Computed values

Task: estimate the LDA (VWN) result for Nb replacing vanadium (Nb_V) (site 2 of 2) in V4MoRh5 (P4/mmm) (25% Nb substitution).
Answer: average DOS within approximately ±0.4 eV of the Fermi level 0.985 states/eV per atom

Task: estimate the r²SCAN+SOC result for Pb replacing In (PbIn) (site 3 of 3) in NiIn6 (P4/mmm) (1 out of 24).
Answer: average DOS within approximately ±0.4 eV of the Fermi level 0.482 states/eV per atom

Task: estimate the r²SCAN-L result for a neutral Pd vacancy in BaSr3Pd (Pm-3m) (35-atom cell).
Answer: average DOS within approximately ±0.4 eV of the Fermi level 0.909 states/eV per atom

Task: estimate the HSE06 result for Ga replacing Au (GaAu) in Ti3AuH3 (Pm-3n) (1 out of 4).
Answer: average DOS within approximately ±0.4 eV of the Fermi level 0.314 states/eV per atom